Calculations on beta-zirconium nitride bromide with HSE06+D3(BJ) yield a calculated smallest direct gap of 3.082 eV.